Calculated properties

PBEsol predicts that MoFe2Rh (I4/mmm) has a softest optical mode frequency at q = 0 (negative if unstable) of 140.9 cm^-1.
HSE06 predicts that Cd3BeS3Te (R3m) has a softest optical mode frequency at q = 0 (negative if unstable) of 48.03 cm^-1.
BEEF-vdW predicts that Ni2Sn (Fd-3m) has a softest optical mode frequency at q = 0 (negative if unstable) of -63.09 cm^-1.
PET-OMat-S (machine-learned potential) predicts that Ta3NbW2Ru2 (Pmm2) has a softest optical mode frequency at q = 0 (negative if unstable) of 103.5 cm^-1.